Computed values

Formula & System & Functional & Remark & Reciprocal of the direction-averaged inverse hole effective mass [mₑ] & experimental value \\
\hline
B1 AgBr & +1% biaxial (111) strain at constant perpendicular cell length & WC & doubtful & 0.510 & unstrained AgBr (Fm-3m): hole mass 0.79 m_e (single crystal, polaron mass; one of two values from band anisotropy, cyclotron resonance) \\